Simulation summary

1. (O2)_i in amorphous In–Ga–Zn–O (In:Ga:Zn = 10:1:1), at a site beside a void where it rests at charge 0 as a triplet O2 molecule, with O bonded to In at 2.61 Å, and O bonded to Zn at 2.40 Å: HISS (remark: a learned potential made the glass; not checked against measurements, and a related check on crystals missed; one site in one model) effective correlation energy U_eff 0.15 eV
2. interstitially incorporated O2 molecule in amorphous-phase Ga2O3, at a site beside a void where it rests at charge 0 as a triplet O2 molecule, with O bonded to no metal, and O bonded to no metal: HSE06 (remark: a learned potential made the glass; not checked against measurements, and a related check on crystals missed; one site in one model) effective correlation energy U_eff -0.53 eV
3. low-density amorphous InGaZnO4 (mass density 5.24 g/cm³) containing an O_i defect, at a site where it rests at charge 0 as a peroxide ion, with O bonded to Ga at 1.86 Å, In at 2.18 Å, and O bonded to Zn at 2.02 Å, In at 2.18 Å: r2SCAN (remark: a learned potential made the glass; not checked against measurements, and a related check on crystals missed; a single hole may be bound too weakly; one site in one model) effective correlation energy U_eff -0.39 eV
4. interstitial H near the interface of nitrided SiO2 on the polar faces of 4H-SiC, 1.5 Å into the amorphous SiO2 from interface 1, the Si face, (0001), of 4H-SiC against nitrided SiO2, bonded to 1 C at charge +2, bonded to 1 C at charge -1: r2SCAN (remark: one site in one model; includes a wider rearrangement of the stack; not converged with the cell's size; the same calculation in HSE06 missed its lab check) defect effective U parameter centered on charge state +1 1.83 eV, defect effective U parameter centered on charge state 0 1.30 eV
5. N on O's site in amorphous In2O3, at an O site originally bonded to In at 2.07 Å, In at 2.08 Å, In at 2.14 Å: HSE06 (relaxed in HSE06) (remark: a learned potential made the glass; not checked against measurements, and a related check on crystals missed; one site in one model) effective correlation energy U_eff 0.49 eV
6. oxygen vacancy near the a-Al2O3/a-In3GaZn2O8 interface, 5.2 Å into the amorphous In3GaZn2O8 from interface 2, at a site bonded to 2 In + 2 Zn: HSE06 (remark: one site in one model; a lower structure may be missing; this method missed its lab check) defect effective U parameter centered on charge state +1 -1.09 eV
7. amorphous indium gallium oxide (In:Ga = 1:2 in atomic ratio) with interstitial oxygen, at a site where it rests at charge 0 as a peroxide ion, with O bonded to Ga at 1.82 Å, and O bonded to Ga at 1.81 Å, Ga at 2.22 Å: HSE06 (remark: a learned potential made the glass; not checked against measurements, and a related check on crystals missed; a single hole may be bound too weakly; one site in one model; includes a lasting rearrangement of the glass; a lower form of another sort isn't counted) effective correlation energy U_eff -1.45 eV
8. interstitial-type H defect near the boundary of non-crystalline HfO2 on non-crystalline InGa3Zn2O8, 0.6 Å into the amorphous InGa3Zn2O8 from interface 2, bonded to 1 O at charge +1, bonded to 1 Ga + 1 Hf at charge -1: HISS (remark: one site in one model; the same calculation in HSE06 missed its lab check) defect effective U parameter centered on charge state 0 -4.55 eV
9. an O vacancy near the interface of amorphous Al2O3 on amorphous InGaZn4O7, 5.0 Å into the amorphous InGaZn4O7 from interface 1, at a site bonded to 1 Ga + 3 Zn: r2SCAN (remark: one site in one model; includes a wider rearrangement of the stack; a lower structure may be missing; the same calculation in HSE06 missed its lab check) defect effective U parameter centered on charge state +1 -1.09 eV
10. peroxide center from intrinsic hole trapping (q = +2) in amorphous indium-gallium-zinc oxide with a metal atom ratio of 1:4:1, on atoms within a few Å of an O site at the top of the valence band, originally bonded to Ga at 1.90 Å, Zn at 1.91 Å, Zn at 1.98 Å: r2SCAN (remark: a learned potential made the glass; not checked against measurements, and a related check on crystals missed; a single hole may be bound too weakly; one site in one model; includes a lasting rearrangement of the glass; the holes would rather be in the valence band) effective correlation energy U_eff 0.16 eV
11. amorphous indium zinc oxide (In:Zn = 2:1 in atomic ratio) with interstitial oxygen, at a site where it rests at charge 0 as a peroxide ion, with O bonded to In at 2.21 Å, In at 2.27 Å, In at 2.27 Å, and O bonded to In at 2.09 Å, In at 2.36 Å, In at 2.64 Å: HSE06 (remark: a learned potential made the glass; not checked against measurements, and a related check on crystals missed; a single hole may be bound too weakly; one site in one model) effective correlation energy U_eff -0.77 eV
12. N on O's site in amorphous In-Ga-Zn oxide (In:Ga:Zn = 2:3:1), at an O site originally bonded to Ga at 1.85 Å, Ga at 2.02 Å, In at 2.09 Å: HSE06 (remark: a learned potential made the glass; not checked against measurements, and a related check on crystals missed; a single hole may be bound too weakly; one site in one model; includes a lasting rearrangement of the glass) effective correlation energy U_eff -0.33 eV
13. Ga vacancy near the interface of Al2O3 on GaN(0001), 1.6 Å into the GaN from interface 2, the N face, (000-1), of GaN against Al2O3, at a site bonded to 4 N: r2SCAN (remark: one site in one model; the defect moves or rebonds away from this site; the same calculation in HSE06 missed its lab check) defect effective U parameter centered on charge state +2 0.62 eV, defect effective U parameter centered on charge state +1 -0.66 eV, defect effective U parameter centered on charge state 0 0.48 eV
14. single oxygen vacancy near the interface between (100)-oriented orthorhombic Hf0.5Zr0.5O2 and the amorphous SiO2 beneath it, 1.8 Å into the orthorhombic Hf0.5Zr0.5O2 from interface 2, at a site bonded to 1 Hf + 2 Zr: HISS (remark: one site in one model; the same calculation in HSE06 missed its lab check) defect effective U parameter centered on charge state 0 1.12 eV, defect effective U parameter centered on charge state -1 -0.07 eV
15. peroxide defect (q = +2) formed by hole self-trapping in amorphous In-Ga oxide with In:Ga = 1:1, on atoms within a few Å of an O site at the top of the valence band, originally bonded to Ga at 1.85 Å, In at 2.06 Å, In at 2.16 Å: HSE06 (remark: a learned potential made the glass; not checked against measurements, and a related check on crystals missed; a single hole may be bound too weakly; one site in one model) effective correlation energy U_eff -0.70 eV
16. interstitial-type H defect near the boundary of non-crystalline HfO2 on non-crystalline InGaZn4O7, 6.4 Å into the amorphous InGaZn4O7 from interface 2, bonded to 1 O at charge +1, bonded to 1 Ga at charge -1: HSE06 (remark: one site in one model; this method missed its lab check) defect effective U parameter centered on charge state 0 -3.89 eV
17. interstitial H near the interface of Al2SiO5 on GaN(0001), 5.1 Å into the GaN from interface 2, the N face, (000-1), of GaN against Al2SiO5, bonded to 1 Ga + 1 N at charge +1, bonded to 3 Ga at charge -1: HISS (remark: one site in one model; the same calculation in HSE06 missed its lab check) defect effective U parameter centered on charge state 0 -1.86 eV
18. substitutional nitrogen impurity (N_O) in amorphous In-Ga-Zn-O of composition In:Ga:Zn = 1:1:2, at an O site originally bonded to Ga at 1.79 Å, Ga at 1.85 Å, Zn at 1.94 Å: HSE06 (relaxed in HSE06) (remark: a learned potential made the glass; not checked against measurements, and a related check on crystals missed; one site in one model) effective correlation energy U_eff -0.47 eV
19. structural model 2 of the Si(111)/SiO2 interface, Si dangling bond (backed by three Si, a centre of the Pb family) near the interface, 1.6 Å into the Si from interface 1: HSE06 (remark: one site in one model; this method failed its lab check) defect effective U parameter centered on charge state 0 0.87 eV
20. interstitial O near the interface of orthorhombic HfO2(100) on amorphous SiO2, 1.3 Å into the amorphous SiO2 from interface 1, bonded to 1 O + 1 Si at charge 0, bonded to 1 Hf + 1 Si at charge -2: TASK (remark: one site in one model; the same calculation in HSE06 missed its lab check) defect effective U parameter centered on charge state -1 -1.13 eV
21. O_i defect in amorphous In-Ga-Zn oxide, cation ratio In:Ga:Zn = 3:1:2, at a site where it rests at charge 0 as a peroxide ion, with O bonded to In at 2.12 Å, In at 2.20 Å, and O bonded to Zn at 2.03 Å, In at 2.19 Å, In at 2.27 Å: HISS (remark: a learned potential made the glass; not checked against measurements, and a related check on crystals missed; a single hole may be bound too weakly; one site in one model) effective correlation energy U_eff -0.31 eV
22. oxygen vacancy near the a-SiO2/a-InGaZnO4 interface, 4.3 Å into the amorphous InGaZnO4 from interface 2, at a site bonded to 4 Zn: HISS (remark: one site in one model; a nearby site is lower; a lower state of another sort isn't counted; includes a wider rearrangement of the stack; not converged with the cell's size; a lower structure may be missing; the same calculation in HSE06 missed its lab check) defect effective U parameter centered on charge state +1 -0.71 eV
23. nitrogen substituting for oxygen in amorphous indium zinc oxide with In:Zn = 1:5, at an O site originally bonded to Zn at 2.00 Å, Zn at 2.11 Å, In at 2.15 Å, In at 2.21 Å: HISS (remark: a learned potential made the glass; not checked against measurements, and a related check on crystals missed; a single hole may be bound too weakly; one site in one model) effective correlation energy U_eff 0.08 eV
24. (O2)_i in amorphous In–Ga–Zn–O (In:Ga:Zn = 2:1:3), at a site beside a void where it rests at charge 0 as a triplet O2 molecule, with O bonded to no metal, and O bonded to no metal: r2SCAN (remark: a learned potential made the glass; not checked against measurements, and a related check on crystals missed; one site in one model; in a larger cell the conduction band may take its electrons) effective correlation energy U_eff -0.46 eV